First-principles data

formula & symmetry & method & result & experimental value \\
\hline
N$_3$PSi & No. 9 & r2SCAN+rVV10 & crystallographic density D$_x$ 3.02 g/cc; decomposition energy (negative if stable) 6 meV atom⁻¹; atomization energy per atom 5.42 eV atom⁻¹ & - \\
cobalt tin selenide (CoSn$_3$Se$_8$) & No. 164 & r2SCAN+rVV10 & crystallographic density D$_x$ 6.21 g/cc; decomposition energy (negative if stable) 50 meV atom⁻¹; atomization energy per atom 3.46 eV atom⁻¹; N(E$_F$) 0.14 per eV per atom & - \\
lanthanum nickel scandium oxide (La$_2$NiScO$_6$) & No. 12 & r2SCAN+U & crystallographic density D$_x$ 6.42 g/cc; decomposition energy (negative if stable) 42 meV atom⁻¹ & - \\
Br$_2$CrF & No. 71 & r2SCAN+rVV10 & crystallographic density D$_x$ 4.47 g/cc; decomposition energy (negative if stable) 27 meV atom⁻¹; atomization energy per atom 3.63 eV atom⁻¹ & - \\
lithium magnesium manganese hydride (LiMgMnH$_6$) & No. 119 & r2SCAN & crystallographic density D$_x$ 2.19 g/cc; decomposition energy (negative if stable) 86 meV atom⁻¹; atomization energy per atom 2.43 eV atom⁻¹ & - \\
calcium iridium boride (CaIr$_3$B$_2$) & No. 191 & r2SCAN & crystallographic density D$_x$ 13.32 g/cc; decomposition energy (negative if stable) 10 meV atom⁻¹; atomization energy per atom 6.62 eV atom⁻¹; N(E$_F$) 0.16 per eV per atom & - \\
barium lanthanum platinum oxide (BaLa$_2$PtO$_5$) & No. 127 & PBE & crystallographic density D$_x$ 7.95 g/cc; decomposition energy (negative if stable) -8 meV atom⁻¹; atomization energy per atom 6.13 eV atom⁻¹ & - \\
titanium vanadium hydride (Ti$_2$VH$_7$) & No. 63 & PBEsol & crystallographic density D$_x$ 4.20 g/cc; N(E$_F$) 0.34 per eV per atom & - \\
V3Pt & Fm-3m & PBE & crystallographic density D$_x$ 10.41 g/cc; atomization energy per atom 5.69 eV atom⁻¹; N(E$_F$) 1.36 per eV per atom & - \\
L12 InPt$_3$ & - & PBE & crystallographic density D$_x$ 17.51 g/cc; decomposition energy (negative if stable) -44 meV atom⁻¹; atomization energy per atom 5.09 eV atom⁻¹; N(E$_F$) 0.86 per eV per atom & density = 18.33 g/cm³ (yixunite, given as specific gravity) \\
silver mercury chloride (AgHgCl$_3$) & No. 161 & r2SCAN+rVV10 & crystallographic density D$_x$ 5.74 g/cc; decomposition energy (negative if stable) 34 meV atom⁻¹; atomization energy per atom 2.31 eV atom⁻¹ & - \\
chromium oxide (Cr$_2$O$_3$) & No. 155 & r2SCAN+U & crystallographic density D$_x$ 5.21 g/cc; decomposition energy (negative if stable) 71 meV atom⁻¹ & Cr2O3 (eskolaite, R-3c): density = 5.21 g/cm³ (298 K) \\
rubidium barium gadolinium hydride (RbBaGdH$_6$) & No. 31 & r2SCAN & crystallographic density D$_x$ 4.46 g/cc; decomposition energy (negative if stable) 62 meV atom⁻¹; atomization energy per atom 2.82 eV atom⁻¹ & - \\
LiTi4O5 & I4/m & r2SCAN & crystallographic density D$_x$ 5.05 g/cc; decomposition energy (negative if stable) 102 meV atom⁻¹; atomization energy per atom 6.18 eV atom⁻¹; N(E$_F$) 0.41 per eV per atom & - \\
intermetallic Zr$_2$CuIn$_5$ & No. 139 & PBE & crystallographic density D$_x$ 8.03 g/cc; decomposition energy (negative if stable) 31 meV atom⁻¹; atomization energy per atom 3.63 eV atom⁻¹; N(E$_F$) 0.31 per eV per atom & - \\
AsLaOTi & No. 129 & r2SCAN & crystallographic density D$_x$ 5.88 g/cc; decomposition energy (negative if stable) 67 meV atom⁻¹; N(E$_F$) 0.54 per eV per atom & - \\
lead thulium oxide (Pb$_3$Tm$_4$O$_9$) & No. 146 & r2SCAN & crystallographic density D$_x$ 9.57 g/cc & - \\
intermetallic Mn$_5$Co$_2$Ga & No. 31 & r2SCAN & crystallographic density D$_x$ 7.36 g/cc; N(E$_F$) 0.32 per eV per atom & - \\
IO$_5$Sc & No. 2 & r2SCAN & crystallographic density D$_x$ 5.01 g/cc; decomposition energy (negative if stable) 63 meV atom⁻¹; atomization energy per atom 4.26 eV atom⁻¹ & - \\
Br$_2$Eu$_6$FN$_3$ & No. 164 & r2SCAN+rVV10 & crystallographic density D$_x$ 7.74 g/cc; decomposition energy (negative if stable) 2 meV atom⁻¹; atomization energy per atom 4.59 eV atom⁻¹; N(E$_F$) 0.62 per eV per atom & - \\
AlCrF5 & C2/c & PBE & crystallographic density D$_x$ 3.19 g/cc; decomposition energy (negative if stable) 67 meV atom⁻¹; atomization energy per atom 4.86 eV atom⁻¹ & - \\
ordered Hf$_{0.5}$Ti$_{1.5}$Al & No. 187 & r2SCAN & crystallographic density D$_x$ 6.02 g/cc; decomposition energy (negative if stable) 32 meV atom⁻¹; atomization energy per atom 4.94 eV atom⁻¹; N(E$_F$) 0.95 per eV per atom & - \\
magnesium hafnium nitride (MgHfN$_2$) & No. 141 & r2SCAN & crystallographic density D$_x$ 8.59 g/cc; decomposition energy (negative if stable) -158 meV atom⁻¹; atomization energy per atom 6.09 eV atom⁻¹ & - \\
CaNH & Cmcm & PBE & crystallographic density D$_x$ 2.30 g/cc; decomposition energy (negative if stable) 10 meV atom⁻¹; atomization energy per atom 3.91 eV atom⁻¹ & - \\
Heusler LiNi2Ge & Fm-3m & r2SCAN & crystallographic density D$_x$ 7.38 g/cc; atomization energy per atom 4.01 eV atom⁻¹; N(E$_F$) 0.59 per eV per atom & - \\
manganese platinum oxide (MnPtO$_3$) & No. 148 & r2SCAN+U & crystallographic density D$_x$ 8.64 g/cc; decomposition energy (negative if stable) 103 meV atom⁻¹ & - \\
spinel CdMn$_2$O$_4$ & - & r2SCAN+U & crystallographic density D$_x$ 5.66 g/cc; decomposition energy (negative if stable) -22 meV atom⁻¹ & - \\
BrCNO & No. 8 & r2SCAN+rVV10 & crystallographic density D$_x$ 2.79 g/cc; decomposition energy (negative if stable) 496 meV atom⁻¹; atomization energy per atom 4.24 eV atom⁻¹ & - \\
NaO$_6$SbW & No. 4 & r2SCAN & crystallographic density D$_x$ 6.48 g/cc; decomposition energy (negative if stable) 44 meV atom⁻¹; atomization energy per atom 5.16 eV atom⁻¹ & - \\
lanthanum technetium germanide (LaTcGe) & No. 129 & r2SCAN & crystallographic density D$_x$ 7.55 g/cc; decomposition energy (negative if stable) 124 meV atom⁻¹; atomization energy per atom 5.24 eV atom⁻¹; N(E$_F$) 0.47 per eV per atom & - \\
tetragonal cesium uranium bromide (Cs2UBr6) & I4/mmm & r2SCAN+rVV10 & crystallographic density D$_x$ 4.91 g/cc; decomposition energy (negative if stable) 37 meV atom⁻¹; atomization energy per atom 3.71 eV atom⁻¹ & - \\
Ru2VGa & Fm-3m & r2SCAN & crystallographic density D$_x$ 10.06 g/cc; decomposition energy (negative if stable) -146 meV atom⁻¹; atomization energy per atom 5.57 eV atom⁻¹; N(E$_F$) 0.131 per eV per atom & - \\